With r²SCAN+rVV10, from the optical spectrum, we obtain for cubic Bi3NaSe4 (space group Pm-3m, cubic) a free-carrier plasma energy of 5.99 eV.

Calculations on monoclinic pentavanadium octasulfide (space group C2/m, monoclinic) with r2SCAN yield a heat of formation of -1.2 eV per atom.

With r2SCAN, we obtain for tetragonal VNbO5(001) (space group P4/nmm, tetragonal) an IP of 8.0 eV.

Calculations on T′-phase lanthanum cuprate (temperature: 300) with HSE06 yield a fraction of the scattering of heat-carrying phonons arising from four-phonon (4ph) processes in an HSE06 Boltzmann transport calculation at 300 K of 6.1 % and a phonon MFP at 50% of cumulative κL at 300 K from the HSE06 Boltzmann transport equation of 15.7 nm.